Simulation summary

a-InGaZnO₄ (low density, 5.53 g/cc), O atom (bonded to 2 Ga and 1 Zn at 1.84 to 1.98 Å), pristine, quenched model 4 by HSE06 on r2SCAN geometries (remark: such values missed their lab check; a learned potential made the glass) -> NQCC C_Q for ¹⁷O 5.15 MHz